| Formula | Symmetry | Functional | Quadrupole coupling size (Bi) [MHz] | Highest NQR line (Bi) [MHz] |
|---|---|---|---|---|
| Bi1 In2 Ni8 | P4/mmm | DFT (r2SCAN) | 227 | 37.9 |